Simulation summary

Tl3UI2F6 [No. 12] | r2SCAN+U | sizes of spin moments (with spin-orbit coupling, U) 0.81 μB | net spin moment (with spin-orbit coupling) 0.94 μB per formula unit
La3InSb [Fmmm] | r2SCAN+rVV10 | sizes of spin moments (with spin-orbit coupling, La) 0.16 μB | net spin moment (with spin-orbit coupling) 1.12 μB per formula unit
TlMnScF6 [No. 149] | r2SCAN+U | sizes of spin moments (with spin-orbit coupling, Mn) 4.28 μB | net spin moment (with spin-orbit coupling) 5.00 μB per formula unit
TaVCo [No. 74] | r²SCAN | sizes of spin moments (with spin-orbit coupling, Co) 0.71 μB